r²SCAN predicts that the complex formed by interstitial F and interstitial O (F$_\text{i}$–O$_\text{i}$) in zinc blende SiGe (an ordered alloy, charge +1, Cs symmetry, local vibrational mode: the 4th highest of 5, in a phonon gap) has a kinetic energy distribution (KED) fraction for one silicon atom 1.61 Å from the defect's oxygen of 0.38, a mode kinetic energy fraction on the defect F of 0.26, a kinetic energy distribution (KED) fraction for one germanium atom 1.84 Å from the defect's oxygen of 0.06, a kinetic energy distribution (KED) fraction for one germanium atom 2.12 Å from the defect's fluorine of 0.05, a modal KE fraction (nearby Ge, higher value of 2) of 0.05 and a normalised kinetic energy distribution (KED) weight of the Ge atom contributing less to the mode out of 2 nearby of 0.05.
binary-encounter-Bethe (BEB) theory on G0W0 levels//ωB97X-D3(BJ) predicts that gaseous BMe3(SMe2) (name: (dimethyl sulfide)trimethylboron) (remark: not checked against measurements) has a total electron ionization cross section at 10 eV of 0.0392 Å², a total electron ionization cross section at 12 eV of 0.913 Å², a total electron ionization cross section at 15 eV of 3.36 Å², a total electron ionization cross section at 20 eV of 8.74 Å², a total electron ionization cross section at 30 eV of 16.3 Å² and a total electron ionization cross section at 50 eV of 21.9 Å².
r²SCAN+rVV10//rev-vdW-DF2 predicts that RuO2 adsorbed on Al/Ru-terminated RuAl(110) (remark: the same calculation in rev-vdW-DF2 missed its lab check; the slab's lower magnetic state isn't used) has a surface binding energy of the adsorbate, E$_b$ (negative if bound) of -5.75 eV and a formation energy relative to Ru(s), H$_2$O(g) and H$_2$(g) of 0.75 eV.
RPBE on r²SCAN geometries predicts that interstitial Na (Na$_\text{i}$) in tantalum monocarbide in Fm$\bar{3}$m (remark: not checked against measurements) has an E$_{sol}$(Na) vs. bulk Na of 11.22 eV.
LAK on r²SCAN geometries predicts that an O vacancy holding one H (charge 0; as H on metal; the missing O was bonded to 1 Ga and 2 Zn; nearest metals Ga at 1.7 Å, Zn at 2.8 Å, Zn at 2.8 Å, In at 3.0 Å and In at 3.6 Å) in amorphous InGaZnO4 of low density (4.75 g/cm³) (remark: not checked against measurements; a learned potential made the glass; this form is never the stable one in HSE06) has a standard deviation of the full EPR spectrum due to In, Ga and H hyperfine splittings of 715.5 mT, an rms EPR linewidth ΔB$_{rms}$ (whole pattern, In, Ga and H hyperfine structure, top-contributing nucleus left out) of 4.2 mT and a spin participation ratio (as a fraction of a cell of about 170 atoms) of 0.019.
LAK on r²SCAN geometries predicts that an O atom (bonded to 3 In and 1 Zn; 3.14 Å from the defect) at an O vacancy (charge +2; the missing O was bonded to 2 In and 1 Ga; nearest metals Ga at 1.8 Å, In at 2.0 Å, In at 2.5 Å, In at 3.4 Å and Zn at 3.5 Å) in non-crystalline In–Ga–Zn oxide with [In]:[Ga]:[Zn] = 3:1:1 (remark: such values missed their lab check; a learned potential made the glass; includes a lasting rearrangement of the glass; the sign means little, as η is near 1) has a ¹⁷O quadrupole coupling C_Q (eQV_zz/h) of 2.75 MHz.
B3LYP-D4/C-PCM with no outer waters gives the monocation [Cd(C$_2$H$_7$NO)(OH)(H$_2$O)$_4$]⁺ in water solution (octahedral, singlet, ligand bound by 1 amine N, protonated at alcohol O; ligand, in any protonation state: ethanolamine) an oxygen–hydrogen bond length for the most positive hydrogen of 0.971 angstrom, a vibrational ZPE of 547.9 kJ mol⁻¹ and a coordination number of Cd of 6.
HSE06-D3(BJ)//r²SCAN+rVV10 predicts that the reaction O-Si(OEt)3* + N2H4 → O-Si(OEt)2(NHNH2)* + EtOH (co-reactant's ligand exchange; following O-H* + Si(OEt)4 → O-Si(OEt)3* + EtOH; the grafted Si is bonded to one O of the surface) on hydroxylated α-cristobalite SiO$_2$(101) (single silanols, 4.9 OH/nm²) (1.63 nm² cell) (remark: r2SCAN+rVV10 missed its lab check on barriers; a higher saddle may lie on the way) has a transition-state energy above the adsorbed reactants of 1.44 eV, an E$_{TS}$ relative to the separated reactants of 0.57 eV, a ΔE‡_rev (adsorbed products → TS) of 0.63 eV and an overall activation energy (maximum energy increase from any state to any later state, including desorption) of 1.44 eV.